{"formula": "GeSb₂Se₂Te₂", "case": "atomically thin sheet, biaxial in-plane strain ε = -1.5%", "xc": "RPBE", "remark": "doubtful", "electron affinity [eV]": 4.92}
{"formula": "GaVC2", "sg": "P63mc", "xc": "DFT-PBEsol", "energy of formation [eV per atom]": 0.44}
{"formula": "RbZn4As3", "sg": "P4/mmm", "case": "+1.5% biaxial strain in the (001) plane, other dimensions held", "xc": "DFT-r2SCAN", "remark": "doubtful: the k-mesh, or the interpolation on it, may be too coarse", "lowest optical phonon at the zone centre (negative if imaginary) [cm⁻¹]": -93.01}
{"formula": "Ti2NbGe6", "sg": "C222", "xc": "DFT-PBE", "volume [Å³ per atom]": 16.2}